orthorhombic perovskite MoSrO3 (Imma), +4.5% shear strain between [100] and [001]
functional: PBEsol+DMFT
highest long-lived on-site d-electron moment in the paramagnetic (PM) phase: 0.544 Bohr magnetons
largest instantaneous d-shell moment m_inst: 1.775 Bohr magnetons
quasiparticle mass renormalisation: 1.550

Ru3Hf3GeSi2 (P-62m)
functional: PBEsol+DMFT
highest long-lived on-site d-electron moment in the paramagnetic (PM) phase: 0.091 Bohr magnetons
largest instantaneous d-shell moment m_inst: 1.478 Bohr magnetons
quasiparticle mass renormalisation: 1.082

In2PdNi2 (P3m1)
functional: PBEsol+DMFT
highest long-lived on-site d-electron moment in the paramagnetic (PM) phase: 0.094 Bohr magnetons
largest instantaneous d-shell moment m_inst: 0.988 Bohr magnetons
quasiparticle mass renormalisation: 1.343

W2CrTaC3 (R3m), at 6 GPa
functional: PBEsol+DMFT
highest long-lived on-site d-electron moment in the paramagnetic (PM) phase: 0.245 Bohr magnetons
largest instantaneous d-shell moment m_inst: 1.911 Bohr magnetons
quasiparticle mass renormalisation: 1.118

SrMoS3 (Pm-3m)
functional: PBEsol+DMFT
highest long-lived on-site d-electron moment in the paramagnetic (PM) phase: 0.385 Bohr magnetons
largest instantaneous d-shell moment m_inst: 1.858 Bohr magnetons
quasiparticle mass renormalisation: 1.292

Fe2PtCoNi4 (P4/mmm)
functional: PBEsol+DMFT
highest long-lived on-site d-electron moment in the paramagnetic (PM) phase: 2.523 Bohr magnetons
largest instantaneous d-shell moment m_inst: 2.748 Bohr magnetons

FeLuSr2O6 (Fm-3m)
functional: PBEsol+DMFT
highest long-lived on-site d-electron moment in the paramagnetic (PM) phase: 2.901 Bohr magnetons
largest instantaneous d-shell moment m_inst: 3.158 Bohr magnetons

CoTi (Pm-3m), -3.6% uniaxial strain along [111], other dimensions held
functional: PBEsol+DMFT
highest long-lived on-site d-electron moment in the paramagnetic (PM) phase: 0.362 Bohr magnetons
largest instantaneous d-shell moment m_inst: 1.625 Bohr magnetons
quasiparticle mass renormalisation: 1.508

InTi2N (P6_3/mmc)
functional: PBEsol+DMFT
highest long-lived on-site d-electron moment in the paramagnetic (PM) phase: 0.120 Bohr magnetons
largest instantaneous d-shell moment m_inst: 1.562 Bohr magnetons
quasiparticle mass renormalisation: 1.210

SnNiAuAg (P3m1), at 5 GPa
functional: PBEsol+DMFT
highest long-lived on-site d-electron moment in the paramagnetic (PM) phase: 0.055 Bohr magnetons
largest instantaneous d-shell moment m_inst: 0.946 Bohr magnetons
quasiparticle mass renormalisation: 1.216

NaMnAs (P4/nmm)
functional: PBEsol+DMFT
remark: not the ground state
highest long-lived on-site d-electron moment in the paramagnetic (PM) phase: 2.741 Bohr magnetons
largest instantaneous d-shell moment m_inst: 3.119 Bohr magnetons

Pt5Fe (C2/m)
functional: PBEsol+DMFT
highest long-lived on-site d-electron moment in the paramagnetic (PM) phase: 2.843 Bohr magnetons
largest instantaneous d-shell moment m_inst: 2.991 Bohr magnetons